Calculated properties

r2SCAN predicts that ZnO:Mg (P63mc, [Mg] = 2.6×10²¹ cm⁻³, 6.25% of Zn sites) (periodic array of neutral dopants, at the undoped r2SCAN lattice, no spin-orbit coupling) (remark: the same calculation in HSE06 missed its lab check) has a calculated E_g(doped) − E_g(undoped), taken between host-like band edges of 0.139 eV. r²SCAN ΔSCF gives Ga on Al's site next to interstitial O in α-Al2O3 (R-3c) (charge -2, atom: Ga with 7 O at 1.89 to 2.33 Å, part of the defect) (remark: such values missed their lab check, which had only other elements) a Ga 2p core-level binding energy shift relative to substitutional Ga on the Al site in charge state 0 of -0.73 eV, a Ga 2p initial-state CLS vs. Ga_Al (q = 0) of -0.64 eV and a final-state screening term in ΔE_B(Ga 2p) relative to Ga_Al(q = 0) of -0.09 eV. harmonic transition-state theory on r²SCAN+rVV10//rev-vdW-DF2 predicts that the reaction TiI4* + Si* → TiI3* + SiI* on Si-terminated C54-TiSi2(111) (remark: the same calculation in rev-vdW-DF2 missed its lab check on barriers) has a log10 of the backward rate constant in site⁻¹ s⁻¹ at 300 °C and unit coverages of 5.4. r²SCAN+rVV10 gives a 4-layer MoSe2 slab with the stacking sequence AbA BcB CbC BaB (sites lettered from the bottom, anions in capitals) an interlayer spacing between layers 1 and 2 from the bottom (nearest atomic planes) of 3.254 Å, an interlayer spacing between layers 2 and 3 from the bottom (nearest atomic planes) of 3.249 Å and an interlayer spacing between layers 3 and 4 from the bottom (nearest atomic planes) of 3.255 Å. transition-state theory on ωB97M-V//r²SCAN+rVV10 predicts that H2O adsorbed on a full inhibitor layer of acetic acid (bound by AcOH + OH* → C2H3O2* + H2O; 0.7 per nm²) on amorphous SiO2 with a methylated surface, used as a model of SiOCH, having 2.8 Si-CH3 and 1.4 OH per square nanometer (1.45 nm² cell) (remark: r2SCAN+rVV10 missed its lab check on layers' densities and losses; one patch of a glass that a learned potential made; the slab may have a lower form) has an Arrhenius activation energy E_a,des for desorption of the intact molecule, T = 250 °C of 0.37 eV, a log10 of the molecular desorption rate constant in s⁻¹ at 150 °C of 10.7, a log10 of the molecular desorption rate constant in s⁻¹ at 250 °C of 11.6, a log10 of the molecular desorption rate constant in s⁻¹ at 350 °C of 12.1 and a log10 of the molecular desorption rate constant in s⁻¹ at 450 °C of 12.5. PBE0-D3(BJ)/SMD//B3LYP-D4 predicts that F⁻-mediated Si–N bond scission in aqueous solution at a SiH-NH vertex of the Si4(NH)6 cage (silicon nitride cluster model, H on the other vertices) (3 further explicit waters, etchant at 1 mol/L, associative path) (remark: this method missed its lab check; ωB97M-V's Si-N barriers are far below those from measured etch rates) has a Gibbs free energy of activation ΔG‡ at 25 °C for the greatest climb from the reactants or any previously reached minimum of 51.4 kJ/mol and a decadic logarithm of the Eyring–Polanyi rate per bond in s⁻¹ at 25 °C with etchant at 1 mol dm⁻³ of 3.8. a collision-limit estimate on ωB97M(2)//PBE0-D3(BJ) gives the gas-phase reaction YCl2(NiPr2) → YCl2 + NiPr2 (remark: not checked against measurements) a log10 of the upper-bound first-order rate constant (s⁻¹) in the high-pressure limit at 200 °C of -22.5, a log10 of the upper-bound first-order rate constant (s⁻¹) in the high-pressure limit at 300 °C of -15.1 and a log10 of the upper-bound first-order rate constant (s⁻¹) in the high-pressure limit at 400 °C of -9.9. scalar-relativistic MP2 predicts that a single gas-phase pair of neutral Sr and Nb atoms (lowest electronic state found, head-on collision, by centre-of-mass energy) (remark: not checked against measurements) has a distance of closest approach r_0 at E = 3 eV of 1.957 Å, a distance of closest approach r_0 at E = 10 eV of 1.696 Å, a distance of closest approach r_0 at E = 30 eV of 1.451 Å, a distance of closest approach r_0 at E = 100 eV of 1.165 Å, a distance of closest approach r_0 at E = 300 eV of 0.910 Å and a distance of closest approach r_0 at E = 1000 eV of 0.648 Å. r²SCAN-D4//ωB97X-D3(BJ) gives the gas-phase dissociative ionization e⁻ + AsH2(iPr) → AsH(iPr)⁺ (rearranged) + H + 2 e⁻ (remark: not checked against measurements) a 0 K thermochemical limit for the reaction of 10.82 eV. HSE06 on r²SCAN geometries gives an O atom (bonded to 1 Ga and 3 Zn; to 1 Ga and 2 Zn without the defect; 2.44 Å from the defect) at an O vacancy holding one H (charge +1; as H on metal; the missing O was bonded to 2 Ga and 1 Zn; nearest metals Zn at 2.0 Å, Ga at 2.5 Å, Ga at 3.3 Å, In at 3.6 Å and In at 3.7 Å) in low-density amorphous structure of InGaZnO4 at 4.75 grams per cubic centimetre (remark: such values missed their lab check; a learned potential made the glass; includes a lasting rearrangement of the glass) a ¹⁷O quadrupolar coupling constant C_Q of 3.23 MHz. r2SCAN predicts that an O atom (bonded to 2 In and 1 Ga; 3.46 Å from the defect) at an O vacancy holding two H (charge 0; as two H on metals; the missing O was bonded to 2 In, 1 Ga and 1 Zn; nearest metals Zn at 1.9 Å, Ga at 2.1 Å, In at 2.5 Å, In at 3.1 Å and In at 3.6 Å) in In-Ga-Zn oxide (amorphous, 3:2:1 metal atomic ratio) (remark: such values missed their lab check; a learned potential made the glass) has a ¹⁷O quadrupolar coupling constant C_Q of 5.75 MHz and a quadrupolar asymmetry parameter η_Q of 0.23. HSE06 on r²SCAN+rVV10 geometries predicts that antipolar Pbca-Hf0.25Zr0.75O2 with 3.12% O-site vacancies that are not charge-compensated (stress-free, one quasi-random Zr24Hf8O62 cell) (remark: not checked against measurements) has an energy relative to the polar o-phase (Pca2_1) of -11.9 meV per formula unit. LAK + Landauer transport gives the Σ3 (11-1)/(-1-15)[1-10] asymmetric tilt grain boundary in fcc Al (remark: the same calculation in r2SCAN missed its lab check) a specific resistance of 0.243 fΩ m², a mean electron reflectance with the (11-1) grain as the incident side of 23.6 %, a mean electron reflectance with the (-1-15) grain as the incident side of 27.0 % and a Landauer conductance per unit cross-sectional area of 1.043 ×10¹⁵ S/m². PBEsol predicts that perovskite SrTiO3 with 1 Ba for Sr in 4 formula units ((001) film at 0% biaxial strain, space group Pm, pseudocubic axes a ≤ b, single domain at 0 K and fixed strain) (remark: the same calculation in r2SCAN+rVV10 missed its lab check; functionals disagree over twofold along one direction; for one orientation of the dopants; the cell is polar, so this may be a frozen ferroelectric's response; omits the quantum motion that keeps real SrTiO3 non-polar) has a lowest principal value of the static dielectric constant κ of 100, a middle eigenvalue of ε_static of 219 and a maximum static dielectric eigenvalue ε_max of 243. r²SCAN-D4//ωB97X-D3(BJ) gives gaseous Ir(PF3) (name: (trifluorophosphine)iridium) (remark: not checked against measurements) an ionisation energy (vertical) of 8.52 eV and an IP_ad of 8.31 eV. harmonic transition-state theory on r²SCAN+rVV10//rev-vdW-DF2 gives the decomposition of surface-bound H2 to 2 surface-bound hydrogen atoms on the Mo(321) facet (remark: the same calculation in rev-vdW-DF2 missed its lab check on barriers; it probably has a faster way to split) a log10 k_fwd (s⁻¹) at 200 °C of 13.0, a log10 k_fwd (s⁻¹) at 300 °C of 13.1, a log10 k_fwd (s⁻¹) at 400 °C of 13.1, a log10 of the backward rate constant in site⁻¹ s⁻¹ at 300 °C and unit coverages of 2.6 and a log10 of the fraction of gas-phase collisions with the surface that lead to reaction at 300 °C of 0.0. LDA gives monoclinic (P21/c) Hf0.5Zr0.5O2 with Ca on 6.25% of the cation sites and compensating vacancies on 3.12% of the O sites (stress-free, one quasi-random Hf15Zr15Ca2O62 cell) (remark: not checked against measurements) a direction-averaged optical permittivity of 4.99. r²SCAN-D4//ωB97X-D3(BJ) gives the dissociation of PtCl(CO) into Pt(CO) and Cl in the gas phase (remark: not checked against measurements) a bond dissociation energy at 0 K of 3.18 eV. r2SCAN gives Cu on Ge's site at the 30° Shockley partial in Ge (Fd-3m) (Burgers vector 1/6⟨112⟩, line along ⟨110⟩, glide plane (111), core structure: glide set, with its core atoms paired along the line, one defect per 16.1 Å of line) (remark: not checked against measurements) a 0/-1 charge-state transition energy in the bulk crystal, away from the dislocation, referenced to the bulk valence band edge of 0.06 eV and a -1/-2 charge-state transition energy in the bulk crystal, away from the dislocation, referenced to the bulk valence band edge of 0.25 eV. binary-encounter-Bethe (BEB) theory on Hartree-Fock orbitals with an ωB97M-V threshold predicts that gaseous FeMe (name: methyliron) (remark: not checked against measurements; Hartree-Fock's electronic state may differ from DFT's) has a Maxwellian EII rate coefficient at kT_e = 2 eV of 7.4e-16 m³/s, a Maxwellian EII rate coefficient at kT_e = 3 eV of 3.6e-15 m³/s, a Maxwellian EII rate coefficient at kT_e = 5 eV of 1.6e-14 m³/s and a Maxwellian EII rate coefficient at kT_e = 10 eV of 6.1e-14 m³/s. transition-state theory on r²SCAN+rVV10 (no better than guessing on published processes) predicts that the initial uptake of MoCl5 after the inhibitor hexafluoroacetylacetone (enol) (100 Pa; a layer with a one-molecule gap in each cell wherever it stays) on bare (100) face of TiN vs. amorphous SiO2 with 4.1 OH per nm² (precursor at 10 Pa) (remark: this method missed its lab check on sticking probabilities; first steps on ideal surfaces, not a film's selectivity; one patch of a glass that a learned potential made; the slab has a lower form; this approach missed its lab check on selectivity; uptake on SiO2 may be too low; uptake on TiN(100) may be too high) has an orders of magnitude in uptake-rate ratio, TiN(100) over SiO2, at 250 °C of 1.0, an orders of magnitude in uptake-rate ratio, TiN(100) over SiO2, at 400 °C of 1.8 and an orders of magnitude in uptake-rate ratio, TiN(100) over SiO2, at 550 °C of 2.2. CCSD(T)//ωB97X-D3(BJ) predicts that the gas-phase ion-pair formation e⁻ + TiCl3(NH3) → TiCl3⁻ + NH3⁺ + e⁻ (remark: not checked against measurements; some of this molecule's thresholds have a large triples correction) has a 0 K thermochemical limit for the reaction of 9.48 eV. HSE06 predicts that the complex formed by a B-for-Si substitution and a H interstitial defect in beta-Si3N4 (charge -1, spin 1/2, about C1 symmetry, nucleus: Si with 4 N at 1.73 to 1.76 Å, 2.57 Å from the atom with the most spin) (remark: this charge is never the stable one; the isotropic part lacks core polarization) has a ²⁹Si principal hyperfine coupling constant (smallest in magnitude) of -2.64 MHz, an intermediate-magnitude principal value of the ²⁹Si hyperfine tensor of -2.69 MHz and a ²⁹Si principal hyperfine coupling constant of largest magnitude of -3.87 MHz. binary-encounter-Bethe (BEB) theory on Hartree-Fock orbitals with an ωB97M-V threshold predicts that gaseous Me2SO (name: dimethyl sulfoxide) (remark: not checked against measurements) has a total ionization cross section at an incident electron energy of 10 eV of 0.142 Å², a total ionization cross section at an incident electron energy of 12 eV of 0.466 Å², a total ionization cross section at an incident electron energy of 15 eV of 1.11 Å², a total ionization cross section at an incident electron energy of 20 eV of 3.04 Å², a total ionization cross section at an incident electron energy of 30 eV of 6.32 Å² and a total ionization cross section at an incident electron energy of 50 eV of 9.30 Å². r²SCAN + a Boltzmann size-effect model gives AuCd-type MoIr ((010) top surface, current along [100], single crystal with fully diffuse surfaces) (remark: not checked against measurements; its bulk resistivity comes from a calculation that missed its lab check; the phonons aren't converged) an electrical resistivity at T = 295 K for a square cross-section interconnect line with 5 nm width of 22.5 μΩ cm, an electrical resistivity at T = 295 K for a square cross-section interconnect line with 10 nm width of 17.1 μΩ cm and an electrical resistivity at T = 295 K for a square cross-section interconnect line with 20 nm width of 14.1 μΩ cm. PBE0-D3(BJ)//ωB97X-D3(BJ) gives the gas-phase ion-pair formation e⁻ + TiMe → Ti⁺ + CH3⁻ + e⁻ (remark: not checked against measurements) a 0 K thermochemical limit for the reaction of 8.97 eV. LAK on r²SCAN geometries predicts that an O atom (bonded to 2 In and 1 Ga; 3.22 Å from the defect) at interstitial H (charge +1; as a hydroxyl; nearest metals Ga at 2.4 Å, Zn at 2.8 Å, In at 2.8 Å, In at 3.4 Å and In at 3.5 Å) in In-Ga-Zn oxide (amorphous, 2:3:1 metal atomic ratio) (remark: such values missed their lab check; a learned potential made the glass) has a ¹⁷O quadrupolar coupling constant C_Q of 4.71 MHz. PBEsol on HSE06 geometries predicts that the complex formed by a P-for-N substitution and a N-site vacancy in wurtzite GaN (No. 186) (charge 0, spin 1/2, about Cs symmetry, nucleus: Ga with 4 N at 1.94 to 1.95 Å, 3.2 Å from the atom with the most spin, mean of 2 alike) has a ⁶⁹Ga quadrupole coupling constant of -2.56 MHz and a net unpaired spin inside the atomic Voronoi polyhedron of 0.007 electrons. r²SCAN+rVV10 predicts that rutile TiO2 ((001) film at +3% biaxial strain, space group I-4, the ideal rutile cell's axes a ≤ b) (remark: not checked against measurements; from finite fields, so perhaps 2-3% low) has a clamped-ion permittivity ε_∞,a of 5.78, an ε^∞_bb of 5.78 and a cc component of the high-frequency dielectric tensor ε_∞ of 7.39. scalar-relativistic LDA predicts that a single gas-phase pair of neutral Li and K atoms (lowest electronic state found, relative to the separate atoms) (remark: not checked against measurements) has an interaction energy ΔE_int at 0.05 Å of 11629.7 eV, an interaction energy ΔE_int at 0.07 Å of 7417.3 eV, an interaction energy ΔE_int at 0.1 Å of 4417.3 eV, an interaction energy ΔE_int at 0.125 Å of 3121.6 eV, an interaction energy ΔE_int at 0.15 Å of 2323.5 eV and an interaction energy ΔE_int at 0.2 Å of 1428.2 eV. r²SCAN+rVV10//rev-vdW-DF2 predicts that phosphorus adatom on the (111) face of Al3Sc with both aluminum and scandium in the terminating layer (remark: the same calculation in rev-vdW-DF2 missed its lab check) has an E_form using PH3 gas and H2 gas as references of -1.46 eV. binary-encounter-Bethe (BEB) theory on Hartree-Fock orbitals with an ωB97M-V threshold predicts that gaseous W(CO)3(PH3) (name: tricarbonyl(phosphine)tungsten) (remark: not checked against measurements; Hartree-Fock's electronic state may differ from DFT's) has a total ionization cross section at an incident electron energy of 50 eV of 17.5 Å², a total ionization cross section at an incident electron energy of 70 eV of 18.6 Å², a total ionization cross section at an incident electron energy of 100 eV of 18.3 Å², a total ionization cross section at an incident electron energy of 200 eV of 14.8 Å², a total ionization cross section at an incident electron energy of 500 eV of 8.84 Å² and a total ionization cross section at an incident electron energy of 1000 eV of 5.41 Å².